Within N12, ZnSb₂O₆ (space group P3̄1m, trigonal) is found to have a shear modulus (Hill average) of 55.93 GPa, a Young's modulus (Hill average) of 147.6 GPa, an elastic constant C11 of 299.5 GPa, an elastic constant C12 of 144.7 GPa and an elastic constant C13 of 69.95 GPa. Within PET-OMat-S (machine-learned potential), V₁₂W₂SiGe (space group Fm3̄, cubic) is found to have a shear modulus (Hill average) of 69.52 GPa, a Young's modulus (Hill average) of 186.4 GPa, an elastic constant C11 of 302.7 GPa, an elastic constant C12 of 141.5 GPa, an elastic constant C44 of 62.99 GPa and a Poisson's ratio (Hill average) of 0.341. Ni₄CuAl₃ (space group P4/mmm, tetragonal) was studied in PET-OMat-S (machine-learned potential), where its shear modulus (Hill average) equals 44.67 GPa, its Young's modulus (Hill average) equals 122.8 GPa, its elastic constant C11 equals 276.0 GPa, its elastic constant C12 equals 55.18 GPa, its elastic constant C13 equals 160.2 GPa and its elastic constant C33 equals 166.2 GPa. zinc-blende FeN was studied in SevenNet-0 (machine-learned potential), where its shear modulus (Hill average) equals 26.82 GPa, its Young's modulus (Hill average) equals 77.65 GPa, its elastic constant C11 equals 277.1 GPa, its elastic constant C12 equals 232.8 GPa, its elastic constant C44 equals 30.49 GPa and its Poisson's ratio (Hill average) equals 0.448.